Simulation summary

With r2SCAN+rVV10, we obtain for HfNbTe4 [P-3m1] a N_5d(E_F) of Hf in states/(eV·Hf atom) of 0.42, a N_4d(E_F) of Nb in states/(eV·Nb atom) of 1.04, a N_5s(E_F) of Te in states/(eV·Te atom) of 0.008 and a N_5p(E_F) of Te in states/(eV·Te atom) of 0.17.

With DFT (r2SCAN), we obtain for Ba₃Pd₄Al₂ [C2/m, monoclinic] a N_5d(E_F) of Ba in states/(eV·Ba atom) of 0.59, a N_4d(E_F) of Pd in states/(eV·Pd atom) of 0.16 and a N_3p(E_F) of Al in states/(eV·Al atom) of 0.64.

Calculations on Mn₂MoSe₄ [P1, triclinic] with DFT (r2SCAN) yield a N_3d(E_F) of Mn in states/(eV·Mn atom) of 0.30, a N_4d(E_F) of Mo in states/(eV·Mo atom) of 0.48 and a N_4p(E_F) of Se in states/(eV·Se atom) of 0.13.

With DFT (r2SCAN), we obtain for Ir2Zn2B [Cmcm] a N_5d(E_F) of Ir in states/(eV·Ir atom) of 0.37, a N_3d(E_F) of Zn in states/(eV·Zn atom) of 0.011 and a N_2p(E_F) of B in states/(eV·B atom) of 0.12.

With DFT (r2SCAN), we obtain for Hf₂Ni₂Sb [P4/mbm, tetragonal] a N_5d(E_F) of Hf in states/(eV·Hf atom) of 0.42, a N_3d(E_F) of Ni in states/(eV·Ni atom) of 0.20, a N_5s(E_F) of Sb in states/(eV·Sb atom) of 0.018 and a N_5p(E_F) of Sb in states/(eV·Sb atom) of 0.099.

Calculations on Hf₂GaAl [Amm2, orthorhombic] with DFT (r2SCAN) yield a N_5d(E_F) of Hf in states/(eV·Hf atom) of 0.80, a N_4s(E_F) of Ga in states/(eV·Ga atom) of 0.016, a N_4p(E_F) of Ga in states/(eV·Ga atom) of 0.17 and a N_3p(E_F) of Al in states/(eV·Al atom) of 0.16.

Calculations on TiIrSe4 [C2/m] with r2SCAN+rVV10 yield a N_3d(E_F) of Ti in states/(eV·Ti atom) of 0.15, a N_5d(E_F) of Ir in states/(eV·Ir atom) of 0.79 and a N_4p(E_F) of Se in states/(eV·Se atom) of 0.45.

Calculations on HfPdZn [Cmcm, orthorhombic] with DFT (r2SCAN) yield a N_5d(E_F) of Hf in states/(eV·Hf atom) of 0.86, a N_4d(E_F) of Pd in states/(eV·Pd atom) of 0.14 and a N_3d(E_F) of Zn in states/(eV·Zn atom) of 0.010.

With DFT (r2SCAN), we obtain for YIrPdSi₂ [I4̄m2, tetragonal] a N_4d(E_F) of Y in states/(eV·Y atom) of 0.53, a N_5d(E_F) of Ir in states/(eV·Ir atom) of 0.68, a N_4d(E_F) of Pd in states/(eV·Pd atom) of 0.39 and a N_3p(E_F) of Si in states/(eV·Si atom) of 0.27.

With DFT (r2SCAN), we obtain for Mg₂Ru₂Si [P4/mbm, tetragonal] a N_4d(E_F) of Ru in states/(eV·Ru atom) of 1.18 and a N_3p(E_F) of Si in states/(eV·Si atom) of 0.10.

Calculations on PdCu₁₂Au₃ [P4/mmm, tetragonal] with DFT (r2SCAN) yield a N_4d(E_F) of Pd in states/(eV·Pd atom) of 0.14, a N_3d(E_F) of Cu in states/(eV·Cu atom) of 0.077 and a N_5d(E_F) of Au in states/(eV·Au atom) of 0.059.

With DFT (r2SCAN), we obtain for YbNi₄Ga [Cmmm, orthorhombic] a N_5d(E_F) of Yb in states/(eV·Yb atom) of 0.25, a N_4f(E_F) of Yb in states/(eV·Yb atom) of 3.73, a N_3d(E_F) of Ni in states/(eV·Ni atom) of 0.64, a N_4s(E_F) of Ga in states/(eV·Ga atom) of 0.047 and a N_4p(E_F) of Ga in states/(eV·Ga atom) of 0.18.

With DFT (r2SCAN), we obtain for RhGa2Al [Cmcm] a N_4d(E_F) of Rh in states/(eV·Rh atom) of 0.37, a N_4s(E_F) of Ga in states/(eV·Ga atom) of 0.034, a N_4p(E_F) of Ga in states/(eV·Ga atom) of 0.18 and a N_3p(E_F) of Al in states/(eV·Al atom) of 0.14.

Calculations on Ca₂Ni₄InSn₃ [P4̄m2, tetragonal] with DFT (r2SCAN) yield a N_3d(E_F) of Ca in states/(eV·Ca atom) of 0.42, a N_3d(E_F) of Ni in states/(eV·Ni atom) of 0.60, a N_5s(E_F) of In in states/(eV·In atom) of 0.051, a N_5p(E_F) of In in states/(eV·In atom) of 0.47, a N_5s(E_F) of Sn in states/(eV·Sn atom) of 0.048 and a N_5p(E_F) of Sn in states/(eV·Sn atom) of 0.49.

With DFT (r2SCAN), we obtain for Ca₃ScRh₈ [R3m, rhombohedral] a N_3d(E_F) of Ca in states/(eV·Ca atom) of 0.11, a N_3d(E_F) of Sc in states/(eV·Sc atom) of 0.25 and a N_4d(E_F) of Rh in states/(eV·Rh atom) of 1.22.

With r2SCAN+U, we obtain for CdMn₇O₁₂ [Im3̄, cubic] a N_4d(E_F) of Cd in states/(eV·Cd atom) of 0.00, a N_3d(E_F) of Mn in states/(eV·Mn atom) of 0.18 and a N_2p(E_F) of O in states/(eV·O atom) of 0.080.